Computed values

Crystal  Case  Functional  Remark  Transition level ε(+3/+1) measured from the VBM [eV]  Transition level ε(+1/0) measured from the VBM [eV]
additional molybdenum atom in the amorphous Ge$_2$As$_3$Se$_5$ matrix  mean over the most stable site of each cell  DFT (r2SCAN)  not checked against measurements; a learned potential made the glass; the guest binds to a flaw of the glass in some cells  0.08  0.13